First-principles data

| Compound | System | Functional | Remark | Quadrupole coupling C_Q of ⁶⁷Zn [MHz] |
|---|---|---|---|---|
| amorphous InGaZnO4 of low density (5.53 g/cm³) | Zn atom (bonded to 4 O; 3.32 Å from the defect) at an O vacancy (charge 0; the missing O was bonded to 1 In and 2 Ga; nearest metals Ga at 1.5 Å, In at 1.7 Å, Ga at 2.5 Å, Zn at 3.3 Å and In at 3.4 Å) | HSE06 on r2SCAN geometries | such values missed their lab check; a learned potential made the glass | 21.2 |